{"compound": "reaction CHBrI(g) + e⁻ → CHBr⁻(g) + I(g)", "method": "B2GP-PLYP-D3(BJ)//ωB97X-D3(BJ)", "remark": "not checked against measurements", "0 K thermochemical threshold energy [eV]": 0.99}
{"compound": "isolated Ru adatom at the B-type step of Ru(0001), triangular microfacet, with every third step-edge site occupied by Sb", "method": "DFT-PBEsol", "remark": "the same calculation in r2SCAN+rVV10 missed its lab check on barriers; the adatom is metastable, as it's lower once it enters or rearranges the surface; it may sink or react before it hops; functionals disagree on its spin; the added element's arrangement is assumed", "terrace hopping barrier, upper terrace [eV]": 0.935, "diffusion barrier for hopping along the lower step edge [eV]": 1.002, "step-descent barrier by hopping, from the upper step edge [eV]": 0.887, "Ehrlich–Schwoebel barrier for hopping (step-descent saddle energy minus terrace saddle energy) [eV]": 0.449, "step-down diffusion barrier via atomic exchange, relative to the upper-edge site [eV]": 0.564, "Ehrlich–Schwoebel barrier for exchange (step-descent saddle energy minus terrace saddle energy) [eV]": 0.126}
{"compound": "OH⁻-mediated Si–N bond breaking in the Si(NH2)2(OH)-NHSiH3 cluster model of silicon nitride in water", "system": "no further explicit waters, etchant at 1 mol/L, associative path", "method": "ωB97M-V/SMD//B3LYP-D4", "remark": "this method missed its lab check; with so few waters the separated reactants lie too high, so the etchant seems too reactive", "electronic energy of the reactant complex relative to the isolated reactants [kJ/mol]": -62.6, "electronic energy of the first transition structure (Si–O formation accompanied by H transfer) measured from the reactants at infinite separation [kJ/mol]": -6.7, "electronic energy of the intermediate adduct with respect to the isolated reactants [kJ/mol]": -58.8, "E_elec(TS2, Si–N breaking and H transfer) − E_elec(separated reactants) [kJ/mol]": 3.9, "electronic energy of the product complex relative to the isolated reactants [kJ/mol]": -82.7}
{"compound": "isolated system of one neutral tantalum atom and one neutral bismuth atom", "system": "head-on approach along the lowest potential curve found, at the stated c.m. energy", "method": "scalar-relativistic Hartree-Fock", "remark": "not checked against measurements; lacks spin-orbit coupling, which matters here", "classical turning point at 1 eV [Å]": 2.316, "classical turning point at 3 eV [Å]": 2.160, "classical turning point at 10 eV [Å]": 1.905, "classical turning point at 30 eV [Å]": 1.627, "classical turning point at 100 eV [Å]": 1.313}
{"compound": "uncovered (110) face of molybdenum", "system": "surface Mo atom (bonded to 10 Mo, and to C of the adsorbate; level with the adsorbate-free surface's top heavy atom; one of 2 alike) beside the adsorbed product of the step OMe* → O* + CH3* (earlier: OMe is adsorbed alone), adsorbed at an areal density of 0.89/nm²", "method": "PBEsol ΔSCF on r2SCAN+rVV10 geometries", "remark": "the product may have lower forms", "Mo 3d5/2 core-electron binding energy (CEBE) from EF on a scale anchored to one measured line [eV]": 227.76, "Mo 3d5/2 binding energy shift relative to the substrate peak [eV]": -0.14}
{"compound": "2V_S (adjacent, on opposite sides of the layer) in free-standing monolayer 1T-SnS2", "method": "dielectric-dependent range-separated hybrid r2SCAN", "remark": "a charge is only barely stable", "most positive thermodynamically stable charge [e]": 2, "lowest accessible stable charge state q [e]": -2}
{"compound": "gas-phase reaction Ti(nPr)(OMe)3 → Ti(OMe)3 + nPr", "method": "a collision-limit estimate on CCSD(T)//PBE0-D3(BJ)", "remark": "not checked against measurements", "upper bound on log10(k∞/s⁻¹) at 200 °C": -4.2, "upper bound on log10(k∞/s⁻¹) at 300 °C": 0.3, "upper bound on log10(k∞/s⁻¹) at 400 °C": 3.5}
{"compound": "Sr4Ti3O10 (Ruddlesden-Popper)", "system": "pseudomorphic (001) layer, in-plane strain εxx = εyy = +0.5%, I4/mmm, indexed on the ideal RP cell with b ≥ a", "method": "r2SCAN+rVV10", "remark": "not checked against measurements", "unit-cell edge length a [Å]": 3.913, "cell length b [Å]": 3.913, "unit cell parameter c [Å]": 27.985, "V/Z [Å³]": 214.23, "mean octahedron–anion–octahedron bond angle [°]": 178.9}
{"compound": "zincblende Si0.5Ge0.5", "space_group": "F-43m, #216", "system": "silver interstitial (Ag_i), ordered alloy, lowest-energy configuration along the migration path", "method": "DFT-r2SCAN", "remark": "not checked against measurements", "V_rel (q = +1, EF = VBM) [Å³]": 16.7, "relaxation volume ΔV_rel of the +1 charge state, Fermi energy at the conduction band edge [Å³]": 13.9}
{"compound": "attack by the O atom of aqueous NH2OH on SiO2 (modeled by the Si(OSiH3)3-OH cluster) with rupture of the Si–O bond", "system": "3 extra explicit H2O, [etchant] = 1 M, associative pathway", "method": "ωB97M-V/SMD//B3LYP-D4", "remark": "this method missed its lab check", "Gibbs energy change ΔG for forming the prereaction complex from the separated reactants at 25 °C [kJ/mol]": 28.0, "relative Gibbs energy of TS1 (Si-O formation, 25 °C, separated reactants taken as zero) [kJ/mol]": 49.9, "relative free energy ΔG of the adduct IM1 at 25 °C (separated reactants taken as zero) [kJ/mol]": 31.4, "Gibbs free energy change from the separated reactants to the second intermediate, an adduct, at 25 °C [kJ/mol]": 72.5, "ΔG(separated reactants → Si-O cleavage TS3) at 25 °C [kJ/mol]": 76.9, "Gibbs free energy of the product complex relative to the separated reactants at 25 °C [kJ/mol]": 38.7}
{"compound": "amorphous SiO2 with 4.1 OH per nm², carrying the product of O-H* + Ru(C6H6)(chd) → O-Ru(C6H6)(chd·H)*", "system": "reaction Ru(C6H6)(chd·H)* + H2 → RuH(C6H6)* + chd·H2, 1.45 nm² cell, gas at 10 Pa", "method": "transition-state theory on optB88-vdW//r2SCAN+rVV10", "remark": "not checked against measurements; a lower path may exist; one patch of a glass that a learned potential made; the precursor's own reaction is doubtful; the reference surface relaxed to a lower form; the slab has a lower form", "log10(r_net / s⁻¹) per site at 150 °C, competing reactions neglected": -8.8, "log10(r_net / s⁻¹) per site at 250 °C, competing reactions neglected": -6.3, "log10(r_net / s⁻¹) per site at 350 °C, competing reactions neglected": -4.5, "log10(r_net / s⁻¹) per site at 450 °C, competing reactions neglected": -3.2}
{"compound": "gaseous Nb(O)H3", "system": "name: trihydridooxoniobium", "method": "ωB97M-V without VV10//ωB97X-D3(BJ)", "remark": "not checked against measurements", "average static electronic dipole polarizability [Å³]": 7.22}
{"compound": "amorphous Al2O3 with 7.2 OH per 100 Å² of surface", "system": "reaction O-H* + CoCp(CO)2 → O-Co(CO)2* + CpH (CoCp(CO)2 = dicarbonyl(cyclopentadienyl)cobalt), 1.11 nm² periodic slab, gas held at 10 Pa", "method": "transition-state theory on rev-vdW-DF2//r2SCAN+rVV10", "remark": "this method missed its lab check on sticking probabilities; one patch of a glass that a learned potential made; the slab has a lower form", "log10 of the reverse rate constant in s⁻¹ at 250 °C": 8.1, "log10 of the reactive uptake coefficient at 250 °C": -11.6}
{"compound": "a-GaZnO (Ga:Zn = 2:1)", "system": "O atom (bonded to 2 Ga and 1 Zn; 2.66 Å from the defect) at an O vacancy (charge +2; the missing O was bonded to 3 Ga; nearest metals Ga at 2.4 Å, Ga at 2.5 Å, Ga at 2.6 Å, Ga at 2.8 Å and Zn at 3.0 Å)", "method": "HSE06 on r2SCAN geometries", "remark": "such values missed their lab check; a learned potential made the glass; includes a lasting rearrangement of the glass; the sign means little, as η is near 1", "¹⁷O QCC (C_Q) [MHz]": -5.77}
{"compound": "low-density amorphous InGaZnO4 (5.24 g/cm³)", "system": "Zn atom (bonded to 4 O at 1.92 to 2.01 Å), quenched sample no. 3, free of defects", "method": "HSE06 on r2SCAN geometries", "remark": "such values missed their lab check; a learned potential made the glass", "⁶⁷Zn NMR quadrupolar coupling parameter C_Q [MHz]": 38.4}
{"compound": "amorphous In-Ga oxide (In:Ga = 2:1)", "system": "In atom (neighbours O at 2.11, 2.13, 2.17, 2.22 and 2.24 Å; nearest metal Ga at 3.10 Å; 4.09 Å from the defect) at an O vacancy (charge +1; the missing O was bonded to 2 In and 2 Ga; nearest metals In at 1.8 Å, Ga at 2.0 Å, In at 2.3 Å, Ga at 2.8 Å and Ga at 3.4 Å)", "method": "LAK on r2SCAN geometries", "remark": "a learned potential made the glass; it may ionize in a larger cell; this form is never the stable one in HSE06", "s-like net spin within the atom's PAW radius [electrons]": 0.006, "p-orbital spin population in the atom's PAW sphere [electrons]": 0.001, "d component of the site-projected spin magnetisation (PAW sphere) [electrons]": 0.000}